* individual In adatom on the (2×1) reconstruction of Si(100) with all dimer atoms singly H-terminated: DFT-PBEsol (remark: the same calculation in r2SCAN+rVV10 missed its lab check on metal adatoms) E_b of the adatom relative to the free atom (negative = bound) -1.447 eV